CCSD(T)//ωB97X-D3(BJ) run on the gas-phase dissociative electron attachment e⁻ + AlMe2(dmp) → AlMe2⁻ + dmp, dmp: 3-dimethylaminopropyl (remark: not checked against measurements) finished: reaction threshold energy from thermochemistry at 0 K = 3.48 eV
B2GP-PLYP-D3(BJ)//ωB97X-D3(BJ) run on gas-phase dissociative ionization e⁻ + ReO2(NMe2) → ReO2 + NMe2⁺ (rearranged) + 2 e⁻ (remark: not checked against measurements) finished: reaction threshold energy from thermochemistry at 0 K = 10.46 eV
r2SCAN-D4//ωB97X-D3(BJ) run on gas-phase dissociative electron attachment e⁻ + Sb(tBu)Cl2 → Sb(tBu)Cl⁻ + Cl (remark: not checked against measurements) finished: reaction threshold energy from thermochemistry at 0 K = 2.11 eV
CCSD(T)//ωB97X-D3(BJ) run on Cl⁻ + SnCl2(NCO)⁺ ion-pair channel of gas-phase SnCl3(NCO) under electron impact (remark: not checked against measurements) finished: reaction threshold energy from thermochemistry at 0 K = 8.70 eV
ωB97M-V//ωB97X-D3(BJ) run on gas-phase ion-pair formation e⁻ + Ti(SiMe3)(OMe)3 → Ti(SiMe3)(OMe)2⁺ (rearranged) + OCH3⁻ + e⁻ (remark: not checked against measurements) finished: reaction threshold energy from thermochemistry at 0 K = 8.84 eV
PBE0-D3(BJ)//ωB97X-D3(BJ) run on gas-phase EI fragmentation pathway NbCl5(C2H4) + e⁻ → [NbCl5]⁺ + C2H4 + 2e⁻ (remark: not checked against measurements) finished: reaction threshold energy from thermochemistry at 0 K = 10.30 eV
r2SCAN-D4//ωB97X-D3(BJ) run on gas-phase ion-pair formation e⁻ + GeCl2(NMe2) → GeCl2⁻ + NMe2⁺ (rearranged) + e⁻ (remark: not checked against measurements) finished: reaction threshold energy from thermochemistry at 0 K = 5.73 eV
B2GP-PLYP-D3(BJ)//ωB97X-D3(BJ) run on gas-phase dissociative ionization e⁻ + ScCp2(SH) → ScCp2 + SH⁺ + 2 e⁻ (remark: not checked against measurements) finished: reaction threshold energy from thermochemistry at 0 K = 14.30 eV
ωB97M-V//ωB97X-D3(BJ) run on gas-phase dissociative electron attachment e⁻ + Y(NH2)(NEtMe)2 → Y(NEtMe)2 + NH2⁻ (remark: not checked against measurements) finished: reaction threshold energy from thermochemistry at 0 K = 3.59 eV
ωB97M-V//ωB97X-D3(BJ) run on gas-phase dissociative ionization e⁻ + Pd(OH)(Me-amd) → Pd(Me-amd)⁺ + OH + 2 e⁻, Me-amd: N,N'-dimethylacetamidinato (remark: not checked against measurements) finished: reaction threshold energy from thermochemistry at 0 K = 9.50 eV
B2GP-PLYP-D3(BJ)//ωB97X-D3(BJ) run on gas-phase dissociative ionization e⁻ + Mg(SiMe3)2 → Mg(SiMe3)⁺ + SiMe3 + 2 e⁻ (remark: not checked against measurements) finished: reaction threshold energy from thermochemistry at 0 K = 7.96 eV
ωB97M-V//ωB97X-D3(BJ) run on gas-phase dissociative ionization e⁻ + Si(NMe2)(OMe) → Si(OMe) + NMe2⁺ (rearranged) + 2 e⁻ (remark: not checked against measurements) finished: reaction threshold energy from thermochemistry at 0 K = 9.76 eV
ωB97M-V//ωB97X-D3(BJ) run on gas-phase dissociative electron attachment e⁻ + Ti(OtBu)4 → Ti(OtBu)3 + OtBu⁻ (remark: not checked against measurements) finished: reaction threshold energy from thermochemistry at 0 K = 2.34 eV
PBE0-D3(BJ)//ωB97X-D3(BJ) run on gas-phase dissociative ionization e⁻ + TiH(vinyl)3 → TiH(vinyl)2⁺ + C2H3 + 2 e⁻ (remark: not checked against measurements) finished: reaction threshold energy from thermochemistry at 0 K = 9.55 eV
CCSD(T)//ωB97X-D3(BJ) run on dissociative ionization of gaseous SbH2(NiPr2) into SbH(NiPr2) + H⁺ + 2 e⁻ by electron impact (remark: not checked against measurements) finished: reaction threshold energy from thermochemistry at 0 K = 16.20 eV
CCSD(T)//ωB97X-D3(BJ) run on the gas-phase dissociative electron attachment e⁻ + WF2Cl4 → WF2Cl3⁻ + Cl (remark: not checked against measurements; a large triples correction) finished: reaction threshold energy from thermochemistry at 0 K = -0.78 eV
PBE0-D3(BJ)//ωB97X-D3(BJ) run on dissociative electron attachment to gas-phase Mn(SiH3)(CO)4 producing Mn(CO)4⁻ and SiH3 (remark: not checked against measurements) finished: reaction threshold energy from thermochemistry at 0 K = 0.26 eV
r2SCAN-D4//ωB97X-D3(BJ) run on [M − C3H7]⁺ formation by electron-impact dissociative ionization of gas-phase M = Sc(i-C3H7)Cl2, e⁻ + M → ScCl2⁺ + •CH(CH3)2 + 2 e⁻ (remark: not checked against measurements) finished: reaction threshold energy from thermochemistry at 0 K = 9.56 eV
ωB97M-V//ωB97X-D3(BJ) run on gas-phase dissociative ionization e⁻ + SiF3(iPr-amd) → SiF2(iPr-amd)⁺ + F + 2 e⁻, iPr-amd: N,N'-diisopropylacetamidinato (remark: not checked against measurements) finished: reaction threshold energy from thermochemistry at 0 K = 11.40 eV
PBE0-D3(BJ)//ωB97X-D3(BJ) run on gas-phase dissociative electron attachment e⁻ + MnCp(CO)2(CNMe) → MnCp(CO)2⁻ + CNMe, CNMe: methyl isocyanide (remark: not checked against measurements; the double hybrid and the other functionals disagree) finished: reaction threshold energy from thermochemistry at 0 K = 0.67 eV
CCSD(T)//ωB97X-D3(BJ) run on gas-phase dissociative ionization e⁻ + WO2(OMe)2 → WO(OMe)2⁺ + O + 2 e⁻ (remark: not checked against measurements) finished: reaction threshold energy from thermochemistry at 0 K = 14.17 eV
B2GP-PLYP-D3(BJ)//ωB97X-D3(BJ) run on gas-phase dissociative ionization e⁻ + SbH(iPr)2 → SbH(iPr) + iPr⁺ + 2 e⁻ (remark: not checked against measurements) finished: reaction threshold energy from thermochemistry at 0 K = 9.49 eV
B2GP-PLYP-D3(BJ)//ωB97X-D3(BJ) run on gas-phase dissociative ionization e⁻ + SiCl(NMe2)2 → SiCl(NMe2) + NMe2⁺ (rearranged) + 2 e⁻ (remark: not checked against measurements) finished: reaction threshold energy from thermochemistry at 0 K = 7.70 eV
B2GP-PLYP-D3(BJ)//ωB97X-D3(BJ) run on gas-phase dissociative electron attachment e⁻ + S(OH)(OtBu) → S(OH)⁻ + OtBu (remark: not checked against measurements) finished: reaction threshold energy from thermochemistry at 0 K = 1.27 eV
B2GP-PLYP-D3(BJ)//ωB97X-D3(BJ) run on gas-phase dissociative electron attachment e⁻ + Pd(MeCp)(allyl) → Pd(allyl)⁻ (rearranged) + MeCp (remark: not checked against measurements) finished: reaction threshold energy from thermochemistry at 0 K = 2.37 eV
r2SCAN-D4//ωB97X-D3(BJ) run on the gas-phase dissociative ionization e⁻ + Sc(NMe2)3 → Sc(NMe2)2 + NMe2⁺ (rearranged) + 2 e⁻ (remark: not checked against measurements) finished: reaction threshold energy from thermochemistry at 0 K = 9.49 eV
CCSD(T)//ωB97X-D3(BJ) run on gas-phase dissociative ionization e⁻ + BMe3(NHMe2) → BMe3⁺ + HNMe2 + 2 e⁻ (remark: not checked against measurements) finished: reaction threshold energy from thermochemistry at 0 K = 10.79 eV
r2SCAN-D4//ωB97X-D3(BJ) run on gas-phase dissociative electron attachment e⁻ + CoCp(CO)(NMe3) → CoCp(NMe3)⁻ (as loosely held pieces) + CO (remark: not checked against measurements; a ground state's spin is unsure) finished: reaction threshold energy from thermochemistry at 0 K = 2.10 eV
ωB97M-V//ωB97X-D3(BJ) run on gas-phase dissociative electron attachment e⁻ + Te(NEt2)(OH) → Te(NEt2) + OH⁻ (remark: not checked against measurements) finished: reaction threshold energy from thermochemistry at 0 K = 1.00 eV
B2GP-PLYP-D3(BJ)//ωB97X-D3(BJ) run on gas-phase dissociative ionization e⁻ + NiH(iPr-amd) → NiH⁺ + iPr-amd + 2 e⁻, iPr-amd: N,N'-diisopropylacetamidinato (remark: not checked against measurements) finished: reaction threshold energy from thermochemistry at 0 K = 11.70 eV
B2GP-PLYP-D3(BJ)//ωB97X-D3(BJ) run on gas-phase dissociative electron attachment e⁻ + Cr(CO)4(CNMe) → Cr(CO)3(CNMe)⁻ + CO, CNMe: methyl isocyanide (remark: not checked against measurements; spin-contaminated) finished: reaction threshold energy from thermochemistry at 0 K = 0.66 eV
r2SCAN-D4//ωB97X-D3(BJ) run on the gas-phase dissociative electron attachment e⁻ + NbF5(NHMe2) → NbF5⁻ + HNMe2 (remark: not checked against measurements) finished: reaction threshold energy from thermochemistry at 0 K = -0.19 eV